Simulation summary

Formula  Case  Functional  Remark  ¹¹⁵In quadrupolar coupling constant C_Q [MHz]
amorphous InGaZnO4 (cooled at 3 K/ps)  In atom (bonded to 6 O at 2.10 to 2.37 Å), defect-free, quenched sample 3  HSE06 on r2SCAN geometries  such values missed their lab check, which had only other elements; a learned potential made the glass  183